{"compound": "ordered Cd0.2Hg0.2Zn0.6Te (010)", "space_group": "Cm", "system": "6.6 Å thin film", "method": "r2SCAN", "electron affinity (EA) [eV]": 3.57}
{"compound": "In2SeS", "system": "neutral Se vacancy in a sheet, 32-atom cell", "method": "PBEsol", "remark": "doubtful", "electron affinity (EA) [eV]": 4.53}